Simulation summary

HgZn₅Te₆ (Cm), (100) plane strained biaxially by -3% by MS2 → hole effective mass (harmonic mean over directions) 0.196 m0
VWN₂ (Pmm2) by AM05 → calculated bandgap energy 0.0 eV
YGaAl₂N₄ (P4̄2m), using the InGaAl₂N₄ cell parameters by GGA-PBEsol → min. optical phonon freq. at Γ (imag. as negative) 165.9 1/cm, direction-averaged optical dielectric constant 5.967
LaRuFe2O6 (R3) by DFT-LDA (remark: doubtful) → density of states N(E) averaged over approximately E_F ± 0.2 eV 0.611 states/eV per atom, spin polarization near the Fermi level -66.28 %, max. atomic spin moment m_s 3.365 Bohr magnetons